Computed values

- gas-phase formation of SiH4 and CH3OH from SiH3OCH3 and H2 by protonolysis: transition-state theory with Eckart tunneling on PW6B95-D3(BJ)//ωB97X-D3(BJ) (remark: the same calculation in ωB97M-V missed its lab check on rates) log10 of the high-pressure-limit rate constant (cm³ molecule⁻¹ s⁻¹) at 100 °C -41.3, log10 of the high-pressure-limit rate constant (cm³ molecule⁻¹ s⁻¹) at 200 °C -35.2, log10 of the high-pressure-limit rate constant (cm³ molecule⁻¹ s⁻¹) at 300 °C -31.1, log10 of the high-pressure-limit rate constant (cm³ molecule⁻¹ s⁻¹) at 400 °C -28.2
- the gas-phase protolysis WOCl4 + HN(CH3)2 → WO(N(CH3)2)Cl3 + HCl: transition-state theory with Eckart tunneling on CCSD(T)//ωB97X-D3(BJ) (remark: the same calculation in ωB97M-V missed its lab check on rates; its basis overbinds saddles with such heavy atoms, so the barrier is probably too low) log10 of the high-pressure-limit rate constant (cm³ molecule⁻¹ s⁻¹) at 100 °C -17.4, log10 of the high-pressure-limit rate constant (cm³ molecule⁻¹ s⁻¹) at 200 °C -16.8, log10 of the high-pressure-limit rate constant (cm³ molecule⁻¹ s⁻¹) at 300 °C -16.4, log10 of the high-pressure-limit rate constant (cm³ molecule⁻¹ s⁻¹) at 400 °C -16.1
- gas-phase ligand exchange NbCp(CO)4 + AlCl3 → NbCl(CO)4 + AlCpCl2: transition-state theory with Eckart tunneling on ωB97M-V//ωB97X-D3(BJ) (remark: not checked against measurements; in ωB97M-V at 300 °C it's limited by the products' separation, so only an upper bound; one step's saddle wasn't found in DFT) log10 of the high-pressure-limit rate constant (cm³ molecule⁻¹ s⁻¹) at 100 °C -30.9, log10 of the high-pressure-limit rate constant (cm³ molecule⁻¹ s⁻¹) at 200 °C -26.1, log10 of the high-pressure-limit rate constant (cm³ molecule⁻¹ s⁻¹) at 300 °C -23.0, log10 of the high-pressure-limit rate constant (cm³ molecule⁻¹ s⁻¹) at 400 °C -20.9
- the gas-phase abstraction SiH(CH3)3 + NH2 → SiH(CH2)(CH3)2 + NH3: transition-state theory with Eckart tunneling on PW6B95-D3(BJ)//ωB97X-D3(BJ) log10 of the high-pressure-limit rate constant (cm³ molecule⁻¹ s⁻¹) at 100 °C -15.8, log10 of the high-pressure-limit rate constant (cm³ molecule⁻¹ s⁻¹) at 200 °C -15.3, log10 of the high-pressure-limit rate constant (cm³ molecule⁻¹ s⁻¹) at 300 °C -14.9, log10 of the high-pressure-limit rate constant (cm³ molecule⁻¹ s⁻¹) at 400 °C -14.6
- gas-phase protolysis Ir(EtCp)(CO)2 + HCl → IrCl(CO)2 + EtCpH, EtCpH: 1-ethylcyclopentadiene: transition-state theory with Eckart tunneling on r2SCAN-D4//ωB97X-D3(BJ) (remark: the same calculation in ωB97M-V missed its lab check on rates; a lower saddle may exist) log10 of the high-pressure-limit rate constant (cm³ molecule⁻¹ s⁻¹) at 100 °C -27.4, log10 of the high-pressure-limit rate constant (cm³ molecule⁻¹ s⁻¹) at 200 °C -24.5, log10 of the high-pressure-limit rate constant (cm³ molecule⁻¹ s⁻¹) at 300 °C -22.6, log10 of the high-pressure-limit rate constant (cm³ molecule⁻¹ s⁻¹) at 400 °C -21.2
- gas-phase silylation Hf(N(CH3)2)3Cp + SiH4 → Hf(N(CH3)2)2(SiH3)Cp + HN(CH3)2: transition-state theory with Eckart tunneling on PBE0-D3(BJ)//ωB97X-D3(BJ) (remark: not checked against measurements) log10 of the high-pressure-limit rate constant (cm³ molecule⁻¹ s⁻¹) at 100 °C -28.6, log10 of the high-pressure-limit rate constant (cm³ molecule⁻¹ s⁻¹) at 200 °C -25.4, log10 of the high-pressure-limit rate constant (cm³ molecule⁻¹ s⁻¹) at 300 °C -23.3, log10 of the high-pressure-limit rate constant (cm³ molecule⁻¹ s⁻¹) at 400 °C -21.9
- gas-phase protolysis MnCp2 + CH3OH → Mn(CH3O)Cp + CpH: transition-state theory with Eckart tunneling on PW6B95-D3(BJ)//ωB97X-D3(BJ) (remark: the same calculation in ωB97M-V missed its lab check on rates; a ground state's spin is unsure) log10 of the high-pressure-limit rate constant (cm³ molecule⁻¹ s⁻¹) at 100 °C -19.1, log10 of the high-pressure-limit rate constant (cm³ molecule⁻¹ s⁻¹) at 200 °C -18.0, log10 of the high-pressure-limit rate constant (cm³ molecule⁻¹ s⁻¹) at 300 °C -17.2, log10 of the high-pressure-limit rate constant (cm³ molecule⁻¹ s⁻¹) at 400 °C -16.7
- metathesis reaction TiI4 + Ga(CH3)3 → Ti(CH3)I3 + Ga(CH3)2I in the gas phase: transition-state theory with Eckart tunneling on ωB97M-V//ωB97X-D3(BJ) (remark: not checked against measurements) log10 of the high-pressure-limit rate constant (cm³ molecule⁻¹ s⁻¹) at 100 °C -17.3, log10 of the high-pressure-limit rate constant (cm³ molecule⁻¹ s⁻¹) at 200 °C -16.8, log10 of the high-pressure-limit rate constant (cm³ molecule⁻¹ s⁻¹) at 300 °C -16.4, log10 of the high-pressure-limit rate constant (cm³ molecule⁻¹ s⁻¹) at 400 °C -16.1
- gas-phase protolysis Mo(N(CH3)2)4 + CH3CH(CH3)OH → Mo(CH3CH(CH3)O)(N(CH3)2)3 + HN(CH3)2: transition-state theory with Eckart tunneling on PW6B95-D3(BJ)//ωB97X-D3(BJ) (remark: the same calculation in ωB97M-V missed its lab check on rates) log10 of the high-pressure-limit rate constant (cm³ molecule⁻¹ s⁻¹) at 100 °C -18.4, log10 of the high-pressure-limit rate constant (cm³ molecule⁻¹ s⁻¹) at 200 °C -17.9, log10 of the high-pressure-limit rate constant (cm³ molecule⁻¹ s⁻¹) at 300 °C -17.5, log10 of the high-pressure-limit rate constant (cm³ molecule⁻¹ s⁻¹) at 400 °C -17.2
- metathesis reaction Rh(CH2CHCH2)(CO)2 + GeH4 → RhH(CO)2 + GeH3CH2CHCH2 in the gas phase: transition-state theory with Eckart tunneling on ωB97M-V//ωB97X-D3(BJ) (remark: not checked against measurements) log10 of the high-pressure-limit rate constant (cm³ molecule⁻¹ s⁻¹) at 100 °C -23.8, log10 of the high-pressure-limit rate constant (cm³ molecule⁻¹ s⁻¹) at 200 °C -21.3, log10 of the high-pressure-limit rate constant (cm³ molecule⁻¹ s⁻¹) at 300 °C -20.0, log10 of the high-pressure-limit rate constant (cm³ molecule⁻¹ s⁻¹) at 400 °C -19.0
- gas-phase ligand exchange Sn(CH3)4 + Si(CH3)3(N(CH3)2) → Sn(N(CH3)2)(CH3)3 + Si(CH3)4: transition-state theory with Eckart tunneling on PW6B95-D3(BJ)//ωB97X-D3(BJ) (remark: not checked against measurements) log10 of the high-pressure-limit rate constant (cm³ molecule⁻¹ s⁻¹) at 100 °C -46.1, log10 of the high-pressure-limit rate constant (cm³ molecule⁻¹ s⁻¹) at 200 °C -40.0, log10 of the high-pressure-limit rate constant (cm³ molecule⁻¹ s⁻¹) at 300 °C -36.0, log10 of the high-pressure-limit rate constant (cm³ molecule⁻¹ s⁻¹) at 400 °C -33.1
- metathesis reaction MoO2Cl2 + GeH4 → MoH(O)2Cl + GeH3Cl in the gas phase: transition-state theory with Eckart tunneling on ωB97M-V//ωB97X-D3(BJ) (remark: not checked against measurements) log10 of the high-pressure-limit rate constant (cm³ molecule⁻¹ s⁻¹) at 100 °C -30.5, log10 of the high-pressure-limit rate constant (cm³ molecule⁻¹ s⁻¹) at 200 °C -26.9, log10 of the high-pressure-limit rate constant (cm³ molecule⁻¹ s⁻¹) at 300 °C -24.5, log10 of the high-pressure-limit rate constant (cm³ molecule⁻¹ s⁻¹) at 400 °C -22.8